Simulation summary

| Compound | Space group | Method | Remark | Energy of mixing from CsGaS2 and CsGaTe2 in the C2/c structure [meV/atom] |
|---|---|---|---|---|
| ordered CsGaTe1.5S0.5 | P1 | MS2 | doubtful: it includes the strain energy of another functional's geometry | 14.30 |